Computed values

- bare InAs(110) surface, neutral C atom on As's site, periodic surface cell, 1.57 nm²: RPBE//r²SCAN+rVV10 (remark: r2SCAN+rVV10 missed its lab check) E_seg (layer 6 → top layer), negative if favorable 0.39 eV, segregation energy from the 6th to the 2nd atomic layer, negative if favorable -0.02 eV, total-energy difference E_3rd layer − E_6th layer 0.15 eV, E(layer 4) − E(layer 6) -0.01 eV
- bare InP(110) surface, neutral Bi atom on P's site, periodic surface cell, 1.47 nm²: rev-vdW-DF2//r²SCAN+rVV10 (remark: r2SCAN+rVV10 missed its lab check) E_seg (layer 6 → top layer), negative if favorable -1.12 eV, segregation energy from the 6th to the 2nd atomic layer, negative if favorable -0.19 eV, total-energy difference E_3rd layer − E_6th layer -0.17 eV, E(layer 4) − E(layer 6) -0.03 eV
- bare GaSb(110) surface, neutral Bi atom on Sb's site, periodic surface cell, 1.58 nm²: r²SCAN+rVV10 (remark: this method missed its lab check) E_seg (layer 6 → top layer), negative if favorable -0.30 eV, segregation energy from the 6th to the 2nd atomic layer, negative if favorable -0.03 eV, total-energy difference E_3rd layer − E_6th layer -0.03 eV, E(layer 4) − E(layer 6) -0.01 eV
- bare AlSb(110) surface, neutral P atom on Sb's site, periodic surface cell, 1.61 nm²: r²SCAN+rVV10 (remark: this method missed its lab check) E_seg (layer 6 → top layer), negative if favorable 0.17 eV, segregation energy from the 6th to the 2nd atomic layer, negative if favorable -0.08 eV, total-energy difference E_3rd layer − E_6th layer 0.07 eV, E(layer 4) − E(layer 6) -0.01 eV
- clean InAs(110), neutral Si atom on In's site, 1.57 nm² cell: RPBE//r²SCAN+rVV10 (remark: r2SCAN+rVV10 missed its lab check; may include the trapping of the dopant's carrier) E_seg (layer 6 → top layer), negative if favorable -0.22 eV, segregation energy from the 6th to the 2nd atomic layer, negative if favorable -0.17 eV, total-energy difference E_3rd layer − E_6th layer -0.11 eV, E(layer 4) − E(layer 6) -0.02 eV